DFT results

Calculations on gaseous Y(NH2)2 (name: diamidoyttrium) with binary-encounter-Bethe (BEB) theory on Hartree-Fock orbitals with an ωB97M-V threshold (remark: not checked against measurements; Hartree-Fock's electronic state may differ from DFT's) yield a rate coefficient for ionization by electron impact (Maxwell–Boltzmann distribution, k_BT_e = 2 eV) of 3e-15 m³/s, a rate coefficient for ionization by electron impact (Maxwell–Boltzmann distribution, k_BT_e = 3 eV) of 1.1e-14 m³/s, a rate coefficient for ionization by electron impact (Maxwell–Boltzmann distribution, k_BT_e = 5 eV) of 3.5e-14 m³/s and a rate coefficient for ionization by electron impact (Maxwell–Boltzmann distribution, k_BT_e = 10 eV) of 1.1e-13 m³/s.